Computed values

Formula; Space group; System; Functional; Result
RbSbAsF7; P21; -; r2SCAN+D3; "D_calc 3.86 g/cm³; decomposition energy (negative if stable) 32 meV/atom"
triclinic CaSiB2O6; P1; -; r²SCAN; "D_calc 3.12 g/cm³; decomposition energy (negative if stable) 88 meV/atom; energy of cohesion 6.50 eV atom⁻¹"
rhombohedral La2AgGaO6; R-3; -; r²SCAN; "D_calc 7.15 g/cm³; decomposition energy (negative if stable) 117 meV/atom; energy of cohesion 5.42 eV atom⁻¹"
BaSrCrRuO6; F-43m; -; r²SCAN; "D_calc 6.48 g/cm³; decomposition energy (negative if stable) 26 meV/atom; energy of cohesion 5.46 eV atom⁻¹"
Ni(NH3)2I2; Imm2; -; r2SCAN+rVV10; "D_calc 3.39 g/cm³; energy of cohesion 3.24 eV atom⁻¹"
hexagonal Ca6Au5P7; P-62m; -; r²SCAN; "D_calc 6.38 g/cm³; decomposition energy (negative if stable) 86 meV/atom; energy of cohesion 3.88 eV atom⁻¹; electronic density of states at the Fermi level N(EF) 0.20 per eV per atom"
tetragonal Tl2MnSnTe4; I-42m; -; PBE; "D_calc 6.75 g/cm³; decomposition energy (negative if stable) 34 meV/atom; energy of cohesion 2.82 eV atom⁻¹"
monoclinic Ni4SiP3; Pm; no spin; r²SCAN; "D_calc 6.03 g/cm³; energy of cohesion 4.60 eV atom⁻¹; electronic density of states at the Fermi level N(EF) 0.338 per eV per atom"
Ba2NiSnO6; Fm-3m; -; r²SCAN; "D_calc 7.07 g/cm³; decomposition energy (negative if stable) 182 meV/atom; energy of cohesion 4.93 eV atom⁻¹; electronic density of states at the Fermi level N(EF) 0.25 per eV per atom"
tetragonal CsAl2F7; P4/mmm; -; r²SCAN; "D_calc 3.84 g/cm³; decomposition energy (negative if stable) 56 meV/atom; energy of cohesion 5.09 eV atom⁻¹"
tetragonal WNBr3; P-42_1m; -; r2SCAN+rVV10; "D_calc 5.70 g/cm³; decomposition energy (negative if stable) 94 meV/atom; energy of cohesion 4.00 eV atom⁻¹"
monoclinic CuHgO2; P2_1/c; -; r2SCAN+rVV10; "D_calc 9.67 g/cm³; decomposition energy (negative if stable) 33 meV/atom; energy of cohesion 3.23 eV atom⁻¹"